{"formula": "Co at the Σ3 (112)[1-10] symmetric tilt grain boundary in fcc Ir", "case": "substituting for Ir, 5.52 solute atoms per nm²", "xc": "DFT-r2SCAN", "shortest Co–Ir interatomic distance [Å]": 2.61, "min. Co-Co interatomic distance, d_min [Å]": 2.72, "QTAIM (Bader) atomic charge of the Co solute [e]": 0.54, "extra boundary-normal displacement of the grains compared with the clean boundary (positive = expansion) [Å]": -0.11, "magnetic moment of the Co solute [μ_B]": 1.93}